First-principles data

* (-111) face of β-ZrF4, ligand transfer F* + AlCl2(CH3) → Cl* + AlFCl(CH3), which hands Cl to a top Zr atom (originally bonded to 6 F), lateral cell area of 1.80 nm²: r²SCAN+rVV10 transition-state Bader charge of the reacting Zr atom 2.84 e, transition-state Bader charge of the reacting F atom -0.83 e, transition-state Bader charge of the reacting Al atom 2.47 e, transition-state Bader charge of the reacting Cl atom -0.70 e